DFT results

polar Pca2₁ phase of ZrO2 with 6.25 cat.% Te, no applied stress, one SQS realization with cell contents Zr30Te2O64; r2SCAN+rVV10; average Born effective charge of Te: 5.47 e; average Born effective charge of Zr: 5.40 e; average Born effective charge of O: -2.70 e